Calculated properties

DFT (PBEsol) predicts that MnCoP [Pnma] has a density of states within about 0.4 eV of the Fermi level of 0.529 states/eV per atom, a spin polarisation near the Fermi level of -16.63 % and a largest spin moment on one atom of 2.511 μB. DFT (PBEsol) predicts that Pt incorporated on the Co sublattice in TiMoCo [Ima2] (1 out of 8) has a density of states within about 0.4 eV of the Fermi level of 1.058 states/eV per atom.